r²SCAN+rVV10 run on cubic Gd2Sn2O7(110) on rhombohedral SrZrN2(10-14) finished: work per unit area to separate the interface into two free surfaces = 1.46 J/m², d_min (film–substrate) = 2.05 Å, interface dipole potential step ΔV = 0.17 eV
r²SCAN+rVV10 run on hexagonal LiPd(10-10) on trigonal La2O3(01-11) (remark: this method failed a lab check: work of separation) finished: work per unit area to separate the interface into two free surfaces = 1.27 J/m²
r²SCAN+rVV10 run on Ir(001)/polar orthorhombic hafnia-structured HfO2(210) (remark: this method failed a lab check: a work of adhesion's change between two substrates) finished: reversible work per unit area to separate the interface into two free surfaces = 2.05 J/m², W_ad (capped at 2γ_metal) = 2.05 J/m², Young contact angle θ_Y = 115 deg
r²SCAN+rVV10 run on tetragonal BaHI(001) on rhombohedral MgCO3(10-14) finished: work per unit area to separate the interface into two free surfaces = 0.28 J/m², d_min (film–substrate) = 3.14 Å, interface dipole potential step ΔV = -0.12 eV
r²SCAN+rVV10 run on F-43m CdSe(110) on Fm-3m Cs2TeCl6(110) finished: work per unit area to separate the interface into two free surfaces = 0.13 J/m², d_min (film–substrate) = 2.79 Å, interface dipole potential step ΔV = 0.65 eV
r²SCAN+rVV10 run on hexagonal PdTe(10-10) on hexagonal BaAgP(10-10) (remark: this method failed a lab check: work of separation) finished: work per unit area to separate the interface into two free surfaces = 0.99 J/m²
r²SCAN+rVV10 run on orthorhombic CaMnO3(010) on orthorhombic Ca3VN3(100) finished: work per unit area to separate the interface into two free surfaces = 2.72 J/m², d_min (film–substrate) = 1.95 Å, interface dipole potential step ΔV = 4.13 eV
r²SCAN+rVV10 run on F-43m GaSb(110) on Fd-3m Ca2Nb2O7(110) finished: work per unit area to separate the interface into two free surfaces = 0.35 J/m², d_min (film–substrate) = 1.94 Å, interface dipole potential step ΔV = 1.29 eV
r²SCAN+rVV10 run on SiC(100) [F-43m] on tetragonal Ba2OTe(001) finished: work per unit area to separate the interface into two free surfaces = 1.05 J/m², d_min (film–substrate) = 2.55 Å, interface dipole potential step ΔV = 2.28 eV
r²SCAN+rVV10 run on cubic MgSe2(100) on tetragonal BiOBr(001) finished: work per unit area to separate the interface into two free surfaces = 0.20 J/m², d_min (film–substrate) = 3.37 Å, interface dipole potential step ΔV = 0.11 eV
r²SCAN+rVV10 run on cubic InP(100) on orthorhombic BaB2Se6(001) finished: work per unit area to separate the interface into two free surfaces = 0.29 J/m², d_min (film–substrate) = 2.85 Å, interface dipole potential step ΔV = 0.38 eV
r²SCAN+rVV10 run on tetragonal TiSb2(112) on rhombohedral NaBiO3(0001) (remark: this method failed a lab check: work of separation) finished: work per unit area to separate the interface into two free surfaces = 3.66 J/m²
r²SCAN+rVV10 run on P42/mnm GeO2(110) on Pnma YF3(010) finished: work per unit area to separate the interface into two free surfaces = 0.82 J/m², d_min (film–substrate) = 1.83 Å, interface dipole potential step ΔV = 1.25 eV
r²SCAN+rVV10 run on tetragonal ZnGeAs2(110) on cubic La2Zr2O7(110) finished: work per unit area to separate the interface into two free surfaces = 0.77 J/m², d_min (film–substrate) = 1.85 Å, interface dipole potential step ΔV = 1.74 eV
r²SCAN+rVV10 run on orthorhombic YScO3(001) on rhombohedral CdCN2(11-20) finished: work per unit area to separate the interface into two free surfaces = 1.36 J/m², d_min (film–substrate) = 2.08 Å, interface dipole potential step ΔV = 0.71 eV
r²SCAN+rVV10 run on cubic TiN(100) on hexagonal ZrNi3(10-10) finished: work per unit area to separate the interface into two free surfaces = 2.57 J/m², d_min (film–substrate) = 1.92 Å, work function difference (TiN minus ZrNi3) = -2.08 eV
r²SCAN+rVV10 run on orthorhombic Ir2Si(010) on orthorhombic NaMgF3(001) (remark: this method failed a lab check: work of separation) finished: work per unit area to separate the interface into two free surfaces = 0.65 J/m²
r²SCAN+rVV10 run on cubic Ta3Al2C(100) on cubic PbTe(100) (remark: this method failed a lab check: work of separation) finished: work per unit area to separate the interface into two free surfaces = 1.69 J/m²
r²SCAN+rVV10 run on cubic Na(111) on orthorhombic AgCu2PS4(110) (remark: this method failed a lab check: work of separation) finished: work per unit area to separate the interface into two free surfaces = 0.98 J/m²
r²SCAN+rVV10 run on tetragonal HfO2(001) on cubic Gd2Sn2O7(110) finished: work per unit area to separate the interface into two free surfaces = 1.33 J/m², d_min (film–substrate) = 2.01 Å, interface dipole potential step ΔV = 1.48 eV
r²SCAN+rVV10 run on tetragonal KrF2(101) on orthorhombic Cu2CdGeS4(010) finished: work per unit area to separate the interface into two free surfaces = 0.94 J/m², d_min (film–substrate) = 1.78 Å, interface dipole potential step ΔV = 2.37 eV
r²SCAN+rVV10 run on Ru(0001)/Hf-terminated SrHfO3(101) (remark: this method failed a lab check: a work of adhesion's change between two substrates) finished: reversible work per unit area to separate the interface into two free surfaces = 1.63 J/m², W_ad (capped at 2γ_metal) = 1.63 J/m², Young contact angle θ_Y = 120 deg
r²SCAN+rVV10 run on V(110)/MoC(10−11) (remark: this method failed its lab check) finished: reversible work per unit area to separate the interface into two free surfaces = 5.03 J/m², W_ad (capped at 2γ_metal) = 5.03 J/m², Young contact angle θ_Y = 44 deg
r²SCAN+rVV10 run on F-43m AlP(110) on Cmc21 Bi2SiO5(110) finished: work per unit area to separate the interface into two free surfaces = 1.89 J/m², d_min (film–substrate) = 1.79 Å, interface dipole potential step ΔV = 2.20 eV